HSE12s run on Mn5CoSi6 (Immm) (remark: not the ground state) finished: near-Fermi-level density of states (DOS, window half-width ≈ 0.4 eV) = 0.337 states/eV per atom, spin polarisation near the Fermi level = -10.72 %, maximum local spin moment = 4.138 μ_B
TM run on Pt2Zn4GaSi (P-62m) finished: near-Fermi-level density of states (DOS, window half-width ≈ 0.4 eV) = 0.158 states/eV per atom
LDA+SOC run on LuB12 (Fm-3m), on the lattice of NpB12 finished: near-Fermi-level density of states (DOS, window half-width ≈ 0.4 eV) = 0.074 states/eV per atom
N12 run on tetragonal Ba₄Co₄SiGe₃ (I4mm), +1% biaxial strain in the (001) plane, other dimensions held finished: near-Fermi-level density of states (DOS, window half-width ≈ 0.4 eV) = 0.837 states/eV per atom, strain-induced change in total energy = 1.709 meV/atom, mean biaxial stress (tension positive) = 0.970 GPa
vdW-DF2 run on orthorhombic Fe₂AlGe (Fmm2) finished: near-Fermi-level density of states (DOS, window half-width ≈ 0.4 eV) = 0.888 states/eV per atom, maximum local spin moment = 0.000 μ_B
DFT-PBEsol run on Y7Ir2Te2 (Imm2) finished: near-Fermi-level density of states (DOS, window half-width ≈ 0.4 eV) = 0.808 states/eV per atom
SCAN run on tetragonal Ta₈GaP₃ (P422) finished: near-Fermi-level density of states (DOS, window half-width ≈ 0.4 eV) = 0.524 states/eV per atom
DFT-r2SCAN run on orthorhombic V₂Ga₃Si (Fdd2) finished: near-Fermi-level density of states (DOS, window half-width ≈ 0.4 eV) = 0.612 states/eV per atom
rVV10 run on monoclinic C₈H₄As₂ (P2₁/c) (remark: doubtful) finished: near-Fermi-level density of states (DOS, window half-width ≈ 0.4 eV) = 0.033 states/eV per atom
DFT-PBEsol run on rhombohedral UAu₂Sn (R3̄m) finished: near-Fermi-level density of states (DOS, window half-width ≈ 0.4 eV) = 1.722 states/eV per atom, maximum local spin moment = 2.029 μ_B
DFT-r2SCAN run on orthorhombic Ti₂TaAlIr₄Pt₈ (Fmm2) finished: near-Fermi-level density of states (DOS, window half-width ≈ 0.4 eV) = 0.459 states/eV per atom
SOGGA run on trigonal Ru₄Cu₅Al₃ (P3m1) finished: near-Fermi-level density of states (DOS, window half-width ≈ 0.4 eV) = 0.671 states/eV per atom
HSE06+D3(BJ) run on trigonal Pt₅SSe₈Te (P3m1), +2% biaxial strain in the (0001) plane, other dimensions held (remark: doubtful) finished: near-Fermi-level density of states (DOS, window half-width ≈ 0.4 eV) = 0.219 states/eV per atom
DFT-r2SCAN run on monoclinic Y₂FeCoGe₄ (C2), +0.75% biaxial strain in the (001) plane finished: near-Fermi-level density of states (DOS, window half-width ≈ 0.4 eV) = 0.678 states/eV per atom, strain-induced change in total energy = 0.890 meV/atom, mean biaxial stress (tension positive) = 1.094 GPa
SCAN run on Ca3W2N6 (I4/mmm), -1% biaxial strain in the (001) plane finished: near-Fermi-level density of states (DOS, window half-width ≈ 0.4 eV) = 0.085 states/eV per atom
rVV10 run on tetragonal TaNbSe (P4mm), P4mm order with 54% unlike pairs finished: near-Fermi-level density of states (DOS, window half-width ≈ 0.4 eV) = 0.626 states/eV per atom
BEEF-vdW run on Mn23Si6 (Fm-3m), at 1.5 GPa (remark: doubtful) finished: near-Fermi-level density of states (DOS, window half-width ≈ 0.4 eV) = 1.002 states/eV per atom, spin polarisation near the Fermi level = 7.76 %, maximum local spin moment = 3.352 μ_B
DFT (LDA) run on tetragonal Rh₂ZnPtBi₈ (I4/mmm) finished: near-Fermi-level density of states (DOS, window half-width ≈ 0.4 eV) = 0.366 states/eV per atom
vdW-DF2 run on hexagonal WTi₃Se₈ (P6̄m2) finished: near-Fermi-level density of states (DOS, window half-width ≈ 0.4 eV) = 0.506 states/eV per atom
WC run on Ni9ZnSb2 (P4/mmm) finished: near-Fermi-level density of states (DOS, window half-width ≈ 0.4 eV) = 0.861 states/eV per atom, spin polarisation near the Fermi level = -3.46 %, maximum local spin moment = 0.094 μ_B
DFT-r2SCAN run on monoclinic HfZr₂VN₄ (Cm), +1.5% uniaxial strain along [100], other dimensions held finished: near-Fermi-level density of states (DOS, window half-width ≈ 0.4 eV) = 0.273 states/eV per atom, maximum local spin moment = 1.906 μ_B, strain-induced change in total energy = 3.512 meV/atom, σ_uniaxial (tensile > 0) = 6.639 GPa
r2SCAN+D4 run on tetragonal BaLa₅Te₈ (I4̄) finished: near-Fermi-level density of states (DOS, window half-width ≈ 0.4 eV) = 0.706 states/eV per atom
DFT-PBEsol run on Mn5Ga2Si (I4/mmm) (remark: doubtful: the cells may be in different spin or electronic states, so their differences needn't come from the stated change) finished: near-Fermi-level density of states (DOS, window half-width ≈ 0.4 eV) = 0.708 states/eV per atom, maximum local spin moment = 2.483 μ_B
rVV10 run on C4N5S3 (P-1) finished: near-Fermi-level density of states (DOS, window half-width ≈ 0.4 eV) = 0.185 states/eV per atom
WC run on tetragonal Ba₃Bi₂O₇ (I4/mmm), +3% biaxial strain in the (001) plane finished: near-Fermi-level density of states (DOS, window half-width ≈ 0.4 eV) = 0.157 states/eV per atom
vdW-DF-C09 run on monoclinic Zr₄HfVN₆ (C2/m) finished: near-Fermi-level density of states (DOS, window half-width ≈ 0.4 eV) = 0.386 states/eV per atom
BEEF-vdW run on orthorhombic Pt₅Cu₂Al₇ (Cmmm), on the lattice of Ni5Cu2Al7 finished: near-Fermi-level density of states (DOS, window half-width ≈ 0.4 eV) = 0.238 states/eV per atom
DFT-HSE06 run on HfWN2 (P-6) finished: near-Fermi-level density of states (DOS, window half-width ≈ 0.4 eV) = 0.108 states/eV per atom
rev-vdW-DF2 run on trigonal NbMoTe₄ (P3̄m1) finished: near-Fermi-level density of states (DOS, window half-width ≈ 0.4 eV) = 0.480 states/eV per atom
DFT (LDA) run on tetragonal PtTa₂O₆ (P4₂/mnm) (remark: doubtful: a missing or small moment may come from starting with too little spin, or none) finished: near-Fermi-level density of states (DOS, window half-width ≈ 0.4 eV) = 0.431 states/eV per atom
DFT-r2SCAN run on triclinic MnPd₄ (P1̄), +1% uniaxial strain along [010], other dimensions held finished: near-Fermi-level density of states (DOS, window half-width ≈ 0.4 eV) = 0.983 states/eV per atom, maximum local spin moment = 4.199 μ_B, strain-induced change in total energy = 1.230 meV/atom, σ_uniaxial (tensile > 0) = 2.486 GPa
DFT (LDA) run on hexagonal Nb₂RuAg₃ (P6₃/mmc) finished: near-Fermi-level density of states (DOS, window half-width ≈ 0.4 eV) = 1.055 states/eV per atom